{"formula": "tetragonal ZnMgSe2", "sg": "P-4m2", "case": "(112) surface plane, slab: large", "xc": "the study of adsorption in HSE06 (starting from r²SCAN's structures)", "adsorption energy of CO by HSE06 [eV]": -0.41}
{"formula": "orthorhombic PtZnO2", "sg": "Pmmm", "xc": "DFT (r2SCAN)", "density [g/cm³]": 9.74, "cohesive energy [eV/atom]": 4.02, "states at Fermi level [per eV per atom]": 0.228}
{"formula": "tetragonal V3Ti2Sr2Ba4O16", "sg": "I4/mmm", "case": "(001) surface plane", "xc": "DFT (r2SCAN)", "adsorption energy of whole H2O in r2SCAN [eV]": -0.90}
{"formula": "cubic barium polonide", "sg": "Fm-3m", "xc": "hybrid DFT (HSE06)", "theoretical band gap [eV]": 2.1}
{"formula": "monoclinic TiSi5N8", "sg": "Pm", "xc": "hybrid DFT (HSE06)", "volume [Å³/atom]": 11}
{"formula": "CuAu-ordered copper indium sulfide", "xc": "PBE0", "theoretical least direct gap [eV]": 1.85, "density [g/cm³]": 4.69, "energy above competing phases [meV/atom]": -80, "measured": "CuInS2 (chalcopyrite, I-42d): band gap 1.5 eV (298 K), density 4.75 g/cm³"}
{"formula": "monoclinic Ga4Zn3CdSb4Te4", "sg": "Cm", "xc": "r²SCAN+rVV10", "shear modulus [GPa]": 27, "Young's modulus [GPa]": 69}
{"formula": "Cd3Zn7Al4Se15", "sg": "Cm", "xc": "DFT (r2SCAN)", "electronic permittivity by r2SCAN": 6.48}
{"formula": "BiAsTe3", "sg": "C2/m", "xc": "r²SCAN+U+rVV10", "magnetic moment [μB/atom]": 0.0}
{"formula": "tetragonal NbTi4N5", "sg": "I4/mmm", "xc": "DFT (r2SCAN)", "theoretical band gap [eV]": 0.0}
{"formula": "monoclinic manganese mononitride", "sg": "C2", "xc": "DFT (r2SCAN)", "shear modulus [GPa]": 122, "Young's modulus [GPa]": 299}
{"formula": "tetragonal Pd5YSi", "sg": "P4/mmm", "xc": "DFT (r2SCAN)", "shear modulus [GPa]": 60, "Young's modulus [GPa]": 160}
{"formula": "orthorhombic AlCoCaO4", "sg": "Pnma", "xc": "hybrid DFT (HSE06)", "theoretical least direct gap [eV]": 3.91}
{"formula": "orthorhombic Re2WRuNi2O12", "sg": "Cmmm", "xc": "DFT (r2SCAN)", "remark": "the magnetic order is undecided", "largest atomic moment [μB]": 1.59, "magnetisation [T]": 0.24, "size of the spin polarisation at Fermi level [%]": 100, "lead of parallel spins over the best other order [meV per magnetic atom]": 0.0}
{"formula": "hexagonal boron phosphide", "sg": "P63mc", "xc": "DFT (r2SCAN)", "density [g/cm³]": 2.97, "energy above competing phases [meV/atom]": -291, "cohesive energy [eV/atom]": 5.27, "measured": "BP (sphalerite, F-43m): density 2.97 g/cm³ (theoretical (X-ray) density); BP (zincblende, F-43m): cohesive energy 5.2 eV per atom"}
{"formula": "AgCdBeBS4", "sg": "I-4", "xc": "r²SCAN+rVV10", "formation energy [eV/atom]": -0.7}